Task: estimate the r2SCAN+rVV10 result for AgCrVSe4 (P4122).
Answer: density 5.84 g/cc, E_compound − E_competing phases 29 meV atom⁻¹, cohesive energy 3.91 eV atom⁻¹ and density of states at the Fermi level 0.42 per eV per atom